{"compound": "Pnma GaO2H(100) on Fm-3m Mg2Ge(111)", "method": "r2SCAN+rVV10", "work of separation per unit area [J/m2]": 0.850, "smallest cross-interface atomic separation [Å]": 2.03, "interface dipole Δ [eV]": -0.143}